hexagonal LaGa2 (P6/mmm, hexagonal) (r²SCAN geometry) was studied in DFT-PBEsol (remark: the lattice has imaginary phonons at 295 K in one or more functionals), where its ⟨vF⟩ equals 5.22 ×10⁵ m/s.
Within DFT-r2SCAN, CuAu-type NaBi (r²SCAN geometry) (remark: without dispersion, so weakly bound layers or chains may lie too far apart; the lattice has imaginary phonons at 295 K in one or more functionals) is found to have a ⟨vF⟩ of 14.6 ×10⁵ m/s.
C15 ScNi2 (r²SCAN geometry) was studied in DFT-PBEsol, where its ⟨vF⟩ equals 3.18 ×10⁵ m/s.
Within DFT-PBEsol, orthorhombic Na2In (C222_1, orthorhombic) (structure optimized with r2SCAN, axes chosen so that b > c > a) (remark: its Fermi surface is small, so slight doping could change this greatly) is found to have a ⟨vF⟩ of 3.67 ×10⁵ m/s.
Rh2As (Fm-3m) (r2SCAN structure) was studied in DFT-HSE06, where its ⟨vF⟩ equals 9.97 ×10⁵ m/s.
Within DFT-HSE06, monoclinic HfPdGe (P2_1/m, monoclinic) (structure optimized with r2SCAN, axes chosen so that c > a > b) is found to have a ⟨vF⟩ of 3.72 ×10⁵ m/s.
orthorhombic titanium diarsenide (Pnnm, orthorhombic) (structure optimized with r2SCAN, axes chosen so that b > a > c) was studied in DFT-PBEsol, where its ⟨vF⟩ equals 3.43 ×10⁵ m/s.
hexagonal Zr5Al3C (P6_3/mcm, hexagonal) (r²SCAN geometry) was studied in DFT-PBEsol, where its ⟨vF⟩ equals 3.75 ×10⁵ m/s.
Al6Re (Cmcm) (r2SCAN structure, axes b < a < c) was studied in LAK, where its ⟨vF⟩ equals 6.21 ×10⁵ m/s.
Within DFT-r2SCAN, cubic Li2AgSn (F-43m, cubic) (r²SCAN geometry) is found to have a ⟨vF⟩ of 10.8 ×10⁵ m/s.
rhombohedral B13C2 (r²SCAN geometry) was studied in LAK, where its ⟨vF⟩ equals 3.93 ×10⁵ m/s.
Within DFT-HSE06, La3Pt2 (R-3) (r2SCAN structure) is found to have a ⟨vF⟩ of 2.87 ×10⁵ m/s.